Simulation summary

DFT-HSE06 gives the (010) ordered Cd₀.₇₅Zn₀.₂₅S₀.₇₅Se₀.₂₅ surface [Cm] (4.1 Å film) a mean nearest-neighbour (NN) spacing of 2.380 Å, an extent of the slab's atomic coordinates along the surface normal of 2.756 Å and a shortest interatomic distance of 2.260 Å.
DFT-PBEsol predicts that a (100)-oriented film of HfPd₂Au₆ (about 12 Å thick (on the ordered crystal's own axes), with Cu for the outermost Au) has a mean nearest-neighbour (NN) spacing of 2.709 Å, a thickness excluding van der Waals radii of 10.12 Å and a distance from a substituted site to the nearest host atom in the film of 2.571 Å.
DFT-r2SCAN gives the (110) Ti₄VFe₅ surface [P4/mmm] (8.2 Å film) (remark: doubtful) a mean nearest-neighbour (NN) spacing of 2.530 Å, an extent of the slab's atomic coordinates along the surface normal of 6.452 Å and a shortest interatomic distance of 2.468 Å.
DFT-r2SCAN gives the (100) Ti₃In surface [I4/mmm] (4.0 Å film) a mean nearest-neighbour (NN) spacing of 2.748 Å, an extent of the slab's atomic coordinates along the surface normal of 2.309 Å and a shortest interatomic distance of 2.693 Å.
DFT-r2SCAN gives the (001) surface of RuIr [Pmma] (9.4 Å film) a mean nearest-neighbour (NN) spacing of 2.629 Å, an extent of the slab's atomic coordinates along the surface normal of 7.568 Å and a shortest interatomic distance of 2.619 Å.
DFT-HSE06 gives the (010) Cd₂ZnS₂Te surface [Imm2] (4.2 Å film) a mean nearest-neighbour (NN) spacing of 2.430 Å, an extent of the slab's atomic coordinates along the surface normal of 5.669 Å and a shortest interatomic distance of 2.333 Å.
DFT-PBEsol predicts that the (100) ordered CuIn₀.₅Al₀.₅Se₂ surface [I-42m] (14.2 Å film) has a mean nearest-neighbour (NN) spacing of 2.406 Å, an extent of the slab's atomic coordinates along the surface normal of 13.89 Å and a shortest interatomic distance of 2.295 Å.
DFT-r2SCAN gives the (0001) facet of elemental tantalum (Ta) [P6₃/mmc] (13.7 Å film) a mean nearest-neighbour (NN) spacing of 2.784 Å, an extent of the slab's atomic coordinates along the surface normal of 13.04 Å and a shortest interatomic distance of 2.668 Å.